r2SCAN gives PdZn on Ge(110) an interface energy of 0.78 J/m².

r2SCAN gives a EuSi2/β-Ga2O3(100) Schottky contact an interface energy of -3.87 J/m².

r2SCAN predicts that a Rh2Ge/InGaAs2(001) Schottky contact has an interface energy of 0.83 J/m².

r2SCAN gives Ti3Au on InAs(110) an interface energy of 0.00 J/m².

r2SCAN gives a Ti3Au/Si(100) Schottky contact an interface energy of 0.09 J/m².

r2SCAN gives a Rh2Ge/GaAs(110) Schottky contact an interface energy of 0.62 J/m².

r2SCAN gives AuSn on ZnO(0001) an interface energy of 0.99 J/m².

r2SCAN predicts that an YPd3/ZnO(000-1) Schottky contact has an interface energy of -0.42 J/m².

r2SCAN predicts that a ReO3/InP(100) Schottky contact has an interface energy of -0.36 J/m².

r2SCAN predicts that a MgGa2/4H-SiC(0001) Schottky contact has an interface energy of 1.33 J/m².

r2SCAN predicts that a TaPd2/GaN(000-1) Schottky contact has an interface energy of 1.64 J/m².

r2SCAN predicts that a Ti2Pd3/6H-SiC(000-1) Schottky contact has an interface energy of 1.58 J/m².

r2SCAN gives an Y2C/GaN(000-1) Schottky contact an interface energy of -1.35 J/m².

r2SCAN predicts that TaGe2 on Ge(111) has an interface energy of 1.47 J/m².

r2SCAN gives an IrGe/AlGaN2(0001) Schottky contact an interface energy of 1.73 J/m².

r2SCAN predicts that ZrZn on AlN(000-1) has an interface energy of 1.80 J/m².